Calculations on the (11-20) surface of Ni3N (P6322) (11.4 Å film) with DFT (PBEsol) yield a density of states within about 0.2 eV of the Fermi level of 0.713 states/eV per atom.

With r2SCAN+SOC, we obtain for InLi2Mg (Fm-3m) a density of states within about 0.2 eV of the Fermi level of 0.286 states/eV per atom and a mean Fermi velocity of 10.33 10⁵ m/s.

Calculations on GeNi6Te2 (I4mm) with DFT (r2SCAN) yield a density of states within about 0.2 eV of the Fermi level of 0.593 states/eV per atom, a shear modulus (Hill average) of 48.20 GPa, a Young's modulus (Hill average) of 128.0 GPa, an elastic constant C11 of 191.2 GPa, an elastic constant C12 of 63.64 GPa and an elastic constant C13 of 110.1 GPa.

With hybrid DFT (HSE06), we obtain for a (001)-oriented slab of Au4Cu2Zn3 (thickness ≈ 12 Å, indices referred to the ordered cell) a density of states within about 0.2 eV of the Fermi level of 0.222 states/eV per atom.

With hybrid DFT (HSE06), we obtain for the (110) surface of Sr2In3Bi2 (C2/m) (14.2 Å film) a density of states within about 0.2 eV of the Fermi level of 0.266 states/eV per atom.

With vdW-DF-cx, we obtain for the (110) surface of VCr (Imma) (9.4 Å film) a density of states within about 0.2 eV of the Fermi level of 1.057 states/eV per atom.

Calculations on the (110) Rh8Ta surface (I4/mmm) (11.4 Å thick layer) with N12 yield a density of states within about 0.2 eV of the Fermi level of 1.417 states/eV per atom.

With DFT-LDA, we obtain for U2Co2Sn (P4/mbm) a density of states within about 0.2 eV of the Fermi level of 1.989 states/eV per atom, a spin polarisation near the Fermi level of 43.94 % and a largest spin moment on one atom of 0.606 μB.

Calculations on Al2CaPtZn (I4mm) with hybrid DFT (HSE06) yield a density of states within about 0.2 eV of the Fermi level of 0.406 states/eV per atom.

Calculations on the (10-10) Al5NiSc3 surface (P-62m) (11.6 Å thick layer) with DFT-LDA yield a density of states within about 0.2 eV of the Fermi level of 0.690 states/eV per atom.

With SCAN, we obtain for the (101) GeHf2 surface (I4/mcm) (10.2 Å thick layer) a density of states within about 0.2 eV of the Fermi level of 0.598 states/eV per atom.

With DFT (r2SCAN), we obtain for the (10-10) surface of TaAu5 (P-62m) (8.5 Å film) a density of states within about 0.2 eV of the Fermi level of 0.650 states/eV per atom.

Calculations on the (100) ordered CdSe0.5Te0.5 surface (P4/nmm) (6.2 Å thick layer) with DFT (r2SCAN) yield a density of states within about 0.2 eV of the Fermi level of 0.292 states/eV per atom.

With HISS, we obtain for the (10-10) surface of Sc3Rh2In3 (P-62m) (12.8 Å film) (remark: doubtful) a density of states within about 0.2 eV of the Fermi level of 0.457 states/eV per atom.

Calculations on the (110) Co4CuGa5 surface (P4/mmm) (8.0 Å thick layer) with r2SCAN+rVV10 yield a density of states within about 0.2 eV of the Fermi level of 0.463 states/eV per atom and a largest spin moment on one atom of 1.230 μB.

Calculations on the (100) InMgNi surface (Pnma) (4.3 Å thick layer) with DFT (r2SCAN) (remark: doubtful) yield a density of states within about 0.2 eV of the Fermi level of 0.771 states/eV per atom.